We ran transition-state theory on rev-vdW-DF2//r²SCAN+rVV10 on the reaction Hf(MeCp)2Me2 → HfC7H10* + C6H7* + CH3* (in which further bonds part too; Hf(MeCp)2Me2 = dimethylbis(methylcyclopentadienyl)hafnium) on clean Ru(0001) (supercell area 1.57 nm², p_gas = 10 Pa) (remark: this method missed its lab check on sticking probabilities; a higher saddle may lie on the way; a lower path may exist; other bonds change too; the adsorbed molecule has a nearly broken bond; the saddle may be that of another motion) and found that its kB T² d ln k/dT for the reaction from the adsorbed state at 250 °C is 0.08 eV and its log10 of the first-order rate constant for reaction of the adsorbed species, in s⁻¹, at 250 °C is 12.3.
When the reaction Ru(EtCp)2 → C14H17Ru* + H* (by C-H scission; Ru(EtCp)2 = bis(ethylcyclopentadienyl)ruthenium) at a full inhibitor layer of aniline (bound by aniline → C6H6N* + ½ H2; 2.7 per nm²) on bare W(110) (1.48 nm² cell) is calculated with r²SCAN+rVV10 (remark: the inhibitors move aside, over an unknown barrier), the TS bond length of the reacting C–H pair is 1.40 Å, the TS bond length of the reacting H–W pair is 1.87 Å and the TS bond length of the reacting C–W pair is 2.31 Å.
We ran HSE06-D3(BJ)//r²SCAN+rVV10 on the reaction O-H* + Ru(chd)(CO)3 → O-Ru(CO)3(chd·H)* (Ru(chd)(CO)3 = tricarbonyl(1,3-cyclohexadiene)ruthenium) on amorphous WO3 with an OH density of 4.1 nm⁻², as a model of native W oxide (cell footprint 1.46 nm²) (remark: r2SCAN+rVV10 missed its lab check on barriers; a higher saddle may lie on the way; one patch of a glass that a learned potential made) and found that its ΔE‡ (from the adsorbed state) is 0.74 eV and its apparent activation energy relative to the separated reactants is -0.21 eV.
We ran transition-state theory on rev-vdW-DF2//r²SCAN+rVV10 on the reaction Mn(EtCp)2 → Mn(EtCp)* + EtCp* (Mn(EtCp)2 = bis(ethylcyclopentadienyl)manganese) on bare (100) face of TiN (supercell area 1.16 nm², p_gas = 10 Pa) (remark: this method missed its lab check on sticking probabilities; a higher saddle may lie on the way; a lower path may exist; a structure isn't fully relaxed; crowded by its periodic images; the adsorbed molecule has a nearly broken bond; the gas's spin state is unsure; the product can fall back, so it assumes a further step that takes 1 s) and found that its log10 of the net turnover frequency in s⁻¹ at 150 °C, neglecting competing reactions is 4.2, its log10 of the net turnover frequency in s⁻¹ at 250 °C, neglecting competing reactions is 4.2, its log10 of the net turnover frequency in s⁻¹ at 350 °C, neglecting competing reactions is 4.1 and its log10 of the net turnover frequency in s⁻¹ at 450 °C, neglecting competing reactions is 4.0.
We ran HSE06-D3(BJ)//r²SCAN+rVV10 on tricarbonyl(trimethylenemethane)ruthenium adsorbed on a full inhibitor layer of (dimethylamino)trimethylsilane (bound by SiMe3(NMe2) + H* → SiC3H9* + C2H7N; 3.4 per nm²) on Si(100)-(2×1) with one Si–OH and one Si–H per dimer and all Si–OH sites along the same edge of the row (cell footprint 1.18 nm²) (remark: not checked against measurements) and found that its molecular E_ads, negative for exothermic adsorption is -0.42 eV.
We ran optB88-vdW//r²SCAN+rVV10 on the reaction O-H* + Ru(tmm)(CO)3 → O-Ru(CO)3(tmm·H)* (Ru(tmm)(CO)3 = tricarbonyl(trimethylenemethane)ruthenium) on amine-functionalized monoclinic HfO2(001) bearing 3.8 bridging NH2 and 3.8 bridging OH groups per square nanometer (cell footprint 1.06 nm²) (remark: r2SCAN+rVV10 missed its lab check on barriers; a lower path may exist; a lower, reacted state exists; crowded by its periodic images; the slab has a lower form) and found that its ΔE‡ (from the adsorbed state) is 2.47 eV.
When H2 adsorbed on a full inhibitor layer of CF3COOH (bound by CF3COOH → C2O2F3* + ½ H2; 6.1 per nm²) on clean Cu(111) (cell footprint 1.48 nm²) is calculated with optB88-vdW//r²SCAN+rVV10 (remark: r2SCAN+rVV10 missed its lab check on layers' densities and losses), the molecular E_ads, negative for exothermic adsorption is 0.12 eV.
We ran RPBE//r²SCAN+rVV10 on the reaction 2 SiC4H11O3* → Si2C4H13O6* + C4H9* at a full inhibitor layer of butyltrihydroxysilane (bound by Si(nBu)(OH)3 → SiC4H11O3* + ½ H2; 5.2 per nm²) on clean Mo(110) (cell footprint 1.54 nm²) (remark: r2SCAN+rVV10 missed its lab check on layers' densities and losses; the products may lie far above their lowest places) and found that its heat of reaction at the DFT energy level (ΔE), to adsorbed products is 2.08 eV.